Simulation summary

Compound & Space group & Functional & r2SCAN Sommerfeld coefficient [mJ/(mol K²)] \\
\hline
TcIrB$_4$ & Pmm2 & r2SCAN with the coupling to phonons & 6.16 \\
LiMg4Sn2B6 & P-3m1 & r2SCAN with the coupling to phonons & 13.52 \\